[DFT-PBE] AuAg intermetallic (space group R-3m, rhombohedral), zinc-on-gold substitution (Zn_Au), 12.5% Zn: density of states within about 0.4 eV of the Fermi level = 0.302 states/eV per atom
[DFT (r2SCAN)] γ-titanium monoaluminide (space group P4/mmm, tetragonal), boron-on-aluminum substitution (B_Al), 12.5% B: density of states within about 0.4 eV of the Fermi level = 0.730 states/eV per atom
[DFT (LDA)] RhCu2Al2 intermetallic (space group R3m, rhombohedral), silicon-on-aluminum substitution (Si_Al) (next to 6 Al, 3 Cu and 3 Rh), 25% Si: density of states within about 0.4 eV of the Fermi level = 0.456 states/eV per atom
[LAK] Ti4V3MoN4 (space group Pmm2), S substituting for N (site 2 of 4), 25% S: density of states within about 0.4 eV of the Fermi level = 0.709 states/eV per atom
[DFT-PBE] Ti4AlGeC2 (space group P-6m2, hexagonal), cadmium-on-aluminum substitution (Cd_Al), under -1.2% of biaxial strain in the (0001) plane (on the ordered crystal's own axes), 1 in 4: density of states within about 0.4 eV of the Fermi level = 0.430 states/eV per atom
[DFT-PBE] TaNbC2 (space group P-6m2): density of states within about 0.4 eV of the Fermi level = 0.408 states/eV per atom
[GFN1-xTB (tight binding)] MoSi3C4 (space group P3m1, trigonal), neutral vacant carbon site (Va_C) (site 3 of 4), 32-atom cell: density of states within about 0.4 eV of the Fermi level = 0.466 states/eV per atom
[PBE+D3(BJ)] NbMoS2Se2 (space group P-6m2, hexagonal) (remark: doubtful): density of states within about 0.4 eV of the Fermi level = 0.430 states/eV per atom
[DFT-PBE] fcc elemental lithium: density of states within about 0.4 eV of the Fermi level = 0.494 states/eV per atom
[revPBE] Heusler MnCo2Si, iron-on-cobalt substitution (Fe_Co), 25% Fe: density of states within about 0.4 eV of the Fermi level = 0.487 states/eV per atom, spin polarisation near the Fermi level = 78.55 %, net spin moment of the cell = 9.001 μB, largest spin moment on one atom = 2.655 μB
[DFT-PBEsol] hafnium titanium nitride HfTi2N3 (space group P2/m, monoclinic): density of states within about 0.4 eV of the Fermi level = 0.408 states/eV per atom
[TPSS] HfTa2C3 (space group P-3m1), neutral Hf vacancy, 24-atom cell: density of states within about 0.4 eV of the Fermi level = 0.253 states/eV per atom